SnSi₂Ge₃ in P3m1, (112̄0) facet, hydrogen-terminated film, 6.1 Å thick by WC -> calculated minimum direct band gap 1.527 eV
face-centered cubic Co, (111) facet, 12.2 Å thick film by PBE -> average DOS within approximately ±0.2 eV of the Fermi level 0.961 states/eV per atom, spin polarisation near the Fermi level -68.18 %, largest local magnetic moment (spin contribution) 1.793 Bohr magnetons
GeSiCSn in R3m, (112̄0) facet, 7.5 Å thick film by PBE -> valence band maximum below the vacuum level 4.5 eV
Si₅C in Imm2, neutral V_Si (next to 1 C), 30-atom simulation cell by PBEsol -> maximum atomic displacement in the host lattice 0.508 Å
Au₄Al intermetallic in R3̄m by r2SCAN -> average DOS within approximately ±0.4 eV of the Fermi level 0.283 states/eV per atom
Ni₂GeSi in Pmc2₁ by MACE-MPA-0 (machine-learned potential) -> volume per atom 13 Å³/atom
Hf₂ZrMoPb₂ intermetallic in C2/m, neutral V_Zr, 36-atom simulation cell by PBEsol -> mean radial displacement of the defect's first coordination shell (positive outward) -0.081 Å, maximum atomic displacement in the host lattice 0.314 Å
zinc-blende SiGe in F-43m, (110) surface, 11.9 Å film, hydrogen-capped by PBE0@PBE -> EA 2.9 eV
In₂Si₂O₇ in C2/m, (110) facet, 15.6 Å thick film by PW91 -> valence band maximum below the vacuum level 7.2 eV
Li₂Mg intermetallic in Cmcm, neutral V_Mg, Li-rich limit, 36-atom supercell by rSCAN (remark: doubtful: it includes the strain energy of another functional's geometry) -> formation energy 0.5 eV
magnesium zinc cadmium oxide (Mg₆ZnCdO₈) in Cm by PW91 -> formation energy from the elements -2.4 eV atom⁻¹
Nb4As3P in C2 by LAK (remark: doubtful: it includes the strain energy of another functional's geometry) -> formation energy from the elements -0.8 eV atom⁻¹
yttrium titanium silicide (YTiSi) in P4/nmm, (100) facet, 8.1 Å thick film by PBE -> E_surf 1.6 J m⁻²
HgZnSeTe in R3m, (11-20) surface, 8.6 Å film by r2SCAN -> E_surf 0.2 J m⁻²
gallium aluminum nitride (GaAlN₂) in P3m1, (112̄0) facet, 4.7 Å thick film by PBEsol -> E_surf 2.2 J m⁻²
scandium rhodium boride (ScRh₃B) in Pm3̄m, C_B, x_C = 25% by PBEsol -> average DOS within approximately ±0.4 eV of the Fermi level 0.471 states/eV per atom